DFT results

Compound	System	Method	Remark	Result
clean (110) surface of molybdenum	reaction Mo(CO)6 → Mo(CO)5* + CO* at a full inhibitor layer of iodoethane (bound by EtI → C2H5* + I*; 2.6 per nm²), less one molecule per cell,, cell footprint 1.54 nm²	rev-vdW-DF2//r2SCAN+rVV10	not checked against measurements; from a constrained structure, not a true saddle; other bonds change too; the inhibitors move aside, over an unknown barrier; the top is only an upper limit; the top may be a constrained point on the way into the layer	transition-state energy (relative to the separated reactants) -0.97 eV; shift of the transition-state energy by the inhibitor (inhibited less uninhibited surface, each at its best site) 3.65 eV
clean (111) surface of copper	reaction C12H28NSi* + H2 → SiMe2(nOct)(NMe2) + H* at a full inhibitor layer of (dimethylamino)dimethyl(octyl)silane (bound by SiMe2(nOct)(NMe2) → SiC12H28N* + ½ H2; 1.3 per nm²), cell footprint 1.48 nm²	r2SCAN+rVV10	this method missed its lab check on layers' densities and losses; crowded by its periodic images	transition-state energy (relative to the separated reactants) 0.42 eV; largest barrier from a minimum on the path itself 1.02 eV
amorphous Ta2O5 with 4.7 OH per 100 Å² of surface	reaction Ru(tmm)(CO)3 → Ru(tmm)(CO)2* + CO (Ru(tmm)(CO)3 = tricarbonyl(trimethylenemethane)ruthenium) at a full inhibitor layer of butylphosphonic acid (bound by BuPO3H2 + OH* → PC4H10O3* + H2O; 4.7 per nm²), cell footprint 1.27 nm²	ωB97M-V//r2SCAN+rVV10	not checked against measurements; a structure isn't fully relaxed; from a constrained structure, not a true saddle; one patch of a glass that a learned potential made; other bonds change too; the inhibitors move aside, over an unknown barrier; the slab has a lower form	transition-state energy (relative to the separated reactants) 9.39 eV; activation barrier (from the adsorbed state) 10.02 eV; shift of the transition-state energy by the inhibitor (inhibited less uninhibited surface, each at its best site) 8.75 eV
amorphous SiO2 with 4.1 OH per 100 Å² of surface	reaction O-H* + GaMe3 → O-GaMe2* + CH4 (GaMe3 = trimethylgallium) at a full inhibitor layer of (dimethylamino)trimethylsilane (bound by SiMe3(NMe2) + H* → SiC3H9* + C2H7N; 2.8 per nm²), less one molecule per cell,, cell footprint 1.45 nm²	HSE06-D3(BJ)//r2SCAN+rVV10	not checked against measurements; one patch of a glass that a learned potential made; the slab has a lower form	transition-state energy (relative to the separated reactants) 0.33 eV; activation barrier (from the adsorbed state) 0.96 eV; shift of the transition-state energy by the inhibitor (inhibited less uninhibited surface, each at its best site) 0.70 eV; reaction energy (from the separated reactants to the adsorbed products) -1.63 eV; reaction energy (from the separated reactants to the separated products) -1.41 eV
clean TiN(100)	reaction Ru(tmm)(CO)3 → Ru(tmm)(CO)2* + CO* (Ru(tmm)(CO)3 = tricarbonyl(trimethylenemethane)ruthenium) at a full inhibitor layer of acetone (bound by acetone → C3H5O* + ½ H2; 3.4 per nm²), cell footprint 1.78 nm²	rev-vdW-DF2//r2SCAN+rVV10	not checked against measurements; from a constrained structure, not a true saddle	transition-state energy (relative to the separated reactants) 1.09 eV; shift of the transition-state energy by the inhibitor (inhibited less uninhibited surface, each at its best site) 1.39 eV
amorphous Al2O3 with 7.2 OH per 100 Å² of surface	reaction [C8H18O3P]H* + MoCl5 → [C8H18O3P]MoCl4* + HCl at a full inhibitor layer of octylphosphonic acid (bound by OctPO3H2 → OctPO3H2*; 4.5 per nm²), cell footprint 1.11 nm²	optB88-vdW//r2SCAN+rVV10	not checked against measurements; from a constrained structure, not a true saddle; one patch of a glass that a learned potential made; the reference layer relaxed to a lower form; the slab has a lower form	transition-state energy (relative to the separated reactants) 2.01 eV; activation barrier (from the adsorbed state) 2.74 eV
clean (0001) surface of ruthenium	reaction HfCp(NMe2)3 → C11H22HfN3* + H* (by C-H scission; HfCp(NMe2)3 = (cyclopentadienyl)tris(dimethylamido)hafnium) at a full inhibitor layer of octylphosphonic acid (bound by OctPO3H2 → PC8H18O3* + ½ H2; 5.7 per nm²), cell footprint 1.57 nm²	optB88-vdW//r2SCAN+rVV10	not checked against measurements; a structure isn't fully relaxed; a surface atom is drawn up, over an unknown barrier; from a constrained structure, not a true saddle	transition-state energy (relative to the separated reactants) 8.08 eV; activation barrier (from the adsorbed state) 8.77 eV; shift of the transition-state energy by the inhibitor (inhibited less uninhibited surface, each at its best site) 10.26 eV
bare W(110)	reaction MoO2(acac)2 → C10H13MoO6* + H* (by C-H scission; MoO2(acac)2 = bis(acetylacetonato)dioxomolybdenum) at a full inhibitor layer of (dimethylamino)trimethylsilane (bound by SiMe3(NMe2) → SiC5H14N* + ½ H2; 2.0 per nm²), 1.48 nm² cell	r2SCAN+rVV10	not checked against measurements	transition-state energy (relative to the separated reactants) 0.14 eV; activation barrier (from the adsorbed state) 2.79 eV; shift of the transition-state energy by the inhibitor (inhibited less uninhibited surface, each at its best site) 6.44 eV; reaction energy (from the separated reactants to the adsorbed products) -0.67 eV
amorphous HfO2 with 6.7 OH per 100 Å² of surface	reaction O-[C4H12NSi]* + MoCl5 → O-MoCl4* + [C4H12NSi]Cl at a full inhibitor layer of bis(dimethylamino)dimethylsilane (bound by SiMe2(NMe2)2 + H* → SiC4H12N* + C2H7N; 1.7 per nm²), less one molecule per cell,, cell footprint 1.19 nm²	rev-vdW-DF2//r2SCAN+rVV10	not checked against measurements; one patch of a glass that a learned potential made	transition-state energy (relative to the separated reactants) 0.01 eV; reaction energy (from the separated reactants to the adsorbed products) -0.67 eV; reaction energy (from the separated reactants to the separated products) -0.69 eV
disordered RuO2 adlayer on Ru(0001) with surface OH coverage of 3.8 per nm² (model of native RuOx on Ru)	reaction HfCpCl3 → Hf(C5H5)Cl2* + Cl* (HfCpCl3 = trichloro(cyclopentadienyl)hafnium), cell footprint 1.57 nm²	optB88-vdW//r2SCAN+rVV10	r2SCAN+rVV10 missed its lab check on barriers; an unconfirmed saddle; its electronic state is in doubt; one patch of a glass that a learned potential made	transition-state energy (relative to the separated reactants) -1.50 eV
hydroxylated h-La2O3(0001) with 10.0 OH nm⁻²	reaction O-H* + MoCl5 → O-MoCl4* + HCl at a full inhibitor layer of aniline (bound by aniline + OH* → C6H6N* + H2O; 3.3 per nm²), cell footprint 1.20 nm²	optB88-vdW//r2SCAN+rVV10	not checked against measurements; a surface atom is drawn up, over an unknown barrier; from a constrained structure, not a true saddle; the reference layer relaxed to a lower form; the slab has a lower form; the surface has many forms, and lower ones may exist; the true top may be higher	transition-state energy (relative to the separated reactants) 0.13 eV; shift of the transition-state energy by the inhibitor (inhibited less uninhibited surface, each at its best site) 3.61 eV
non-crystalline Si3N4 with 4.3 surface NH2 and 4.3 surface NH per square nanometer	reaction N-H* + Ru(tmm)(CO)3 → N-Ru(CO)3(tmm·H)* (Ru(tmm)(CO)3 = tricarbonyl(trimethylenemethane)ruthenium) at a full inhibitor layer of 1,2-ethanedithiol (bound by ethanedithiol + NH2* → C2H5S2* + NH3; 3.4 per nm²), less one molecule per cell,, cell footprint 1.16 nm²	ωB97M-V//r2SCAN+rVV10	not checked against measurements; from a constrained structure, not a true saddle; its edge-sharing tetrahedra may be unusually reactive; one patch of a glass that a learned potential made; the reference layer relaxed to a lower form; the slab has a lower form; the true top may be higher	transition-state energy (relative to the separated reactants) 0.55 eV; shift of the transition-state energy by the inhibitor (inhibited less uninhibited surface, each at its best site) 0.00 eV
clean (0001) surface of cobalt	reaction [C4H9S]* + CoCp(CO)2 → [C4H9S]Co(C5H5)(CO)* + CO (CoCp(CO)2 = dicarbonyl(cyclopentadienyl)cobalt) at a full inhibitor layer of butanethiol (bound by BuSH → C4H9S* + ½ H2; 6.1 per nm²), cell footprint 1.47 nm²	rev-vdW-DF2//r2SCAN+rVV10	not checked against measurements; from a constrained structure, not a true saddle	transition-state energy (relative to the separated reactants) 4.41 eV; activation barrier (from the adsorbed state) 4.71 eV
4H-SiC(0001) with 1 ML of H (one atop each surface Si)	reaction Si-H* + MoF6 → Si-F* + MoHF5, cell footprint 0.98 nm²	HSE06-D3(BJ)//r2SCAN+rVV10	r2SCAN+rVV10 missed its lab check on barriers; on the hexagonally stacked one of this polytype's two terraces	transition-state energy (relative to the separated reactants) 1.04 eV
CoSi2(111) terminating in a Si-Co-Si sandwich layer, without adsorbates	reaction MoF6 → MoF5* + F*, cell footprint 1.10 nm²	optB88-vdW//r2SCAN+rVV10	r2SCAN+rVV10 missed its lab check on barriers; a higher saddle may lie on the way; a lower path may exist; a structure isn't fully relaxed; other bonds change too; the saddle covers only part of the step; the saddle may be that of another motion	transition-state energy (relative to the separated reactants) -1.56 eV